Bi$_2$Au$_2$NaK$_3$ (Pm); MS1 (remark: doubtful: it includes the strain energy of another functional's geometry); formation energy -0.42 eV/atom
SrPtCuAs2 (P4/nmm); r2SCAN+SOC (remark: doubtful: it includes the strain energy of another functional's geometry); formation energy -0.76 eV/atom
Y$_3$ScGeBiTe$_2$ (Pm); PET-MAD-S 1.6 (machine-learned potential); formation energy -1.34 eV/atom
TaV5C4 (C2/m); PBEsol; formation energy -0.53 eV/atom